First-principles data

| formula | system | method | remark | result |
|---|---|---|---|---|
| clean Si(100)-p(2×2) asymmetric-dimer surface after addition of 10.2 Cl/nm² | one impact of a neutral 25 eV Xe atom, perpendicular incidence, target point 0.1 Å from the highest Si, line 1.85 Å from Cl lying 1.0 Å above the top and 0.10 Å from Si lying at the top, substrate at 0 K, depth zero at the host's highest atom and negative above it | r2SCAN molecular dynamics | one trajectory, not a mean | kinetic energy of the slab (at 69.9 fs) 12.12 eV; kinetic energy of the slab (at 111.8 fs) 12.63 eV; kinetic energy of the slab (at 195.8 fs) 7.43 eV; kinetic energy of the slab (at 279.8 fs) 8.11 eV; kinetic energy of the slab (at 405.8 fs) 8.47 eV; kinetic energy of the slab (at 489.8 fs) 6.09 eV |
| bare W(110) | one impact of a neutral 50 eV Ar atom, incident at 30° from the normal, on a line that passes 1.73 Å from W at the top and 0.96 Å from W at the top, slab at 0 K, depths below the host's highest atom, negative above it | r2SCAN molecular dynamics | one trajectory, not a mean | kinetic energy of the slab (at 26.8 fs) 1.05 eV; kinetic energy of the slab (at 29.2 fs) 4.35 eV; kinetic energy of the slab (at 43 fs) 25.14 eV; kinetic energy of the slab (at 57.1 fs) 17.52 eV; kinetic energy of the slab (at 77 fs) 15.23 eV; kinetic energy of the slab (at 90.1 fs) 16.09 eV |
| bare anatase TiO2(101) | one impact of a neutral 25 eV Ar atom, normal impact, aimed 0.1 Å from the top Ti atom, perpendicular distances of the path 1.58 Å to O level with the top and 0.10 Å to Ti 0.9 Å below the top, slab temperature 0 K, depth zero at the host's highest atom, positive into the slab, negative above | r2SCAN molecular dynamics | one trajectory, not a mean | kinetic energy of the slab (at 45.8 fs) 13.68 eV; kinetic energy of the slab (at 62.7 fs) 12.60 eV; kinetic energy of the slab (at 79.3 fs) 9.77 eV; kinetic energy of the slab (at 96 fs) 7.72 eV; kinetic energy of the slab (at 114.4 fs) 7.79 eV; kinetic energy of the slab (at 157.3 fs) 8.78 eV |
| fluorinated (-111) surface of monoclinic HfO2, carrying 18.3 F per nm², after 4.6 exchanges per nm², each of an O for 2 F | one impact of a neutral 25 eV Ar atom, incidence along the normal, b = 1.35 Å to F at height 1.2 Å above the top and b = 1.67 Å to F at height 1.0 Å above the top, aimed 0.1 Å from the highest Hf atom, slab at 0 K, depths referenced to the host's highest atom, positive below, negative above | r2SCAN molecular dynamics | the total energy wasn't well conserved; one trajectory, not a mean | kinetic energy of the slab (at 1.2 fs) 0.00 eV; kinetic energy of the slab (at 7.1 fs) 0.00 eV; kinetic energy of the slab (at 13 fs) 0.01 eV; kinetic energy of the slab (at 19 fs) 0.44 eV; kinetic energy of the slab (at 26.8 fs) 4.85 eV; kinetic energy of the slab (at 31.4 fs) 8.43 eV |